Computed values

[r2SCAN+rVV10] Y2CF2 [P-3m1, No. 164]: calculated density = 5.19 g/cm3, E_compound − E_competing phases = -106 meV per atom, cohesive energy = 6.38 eV per atom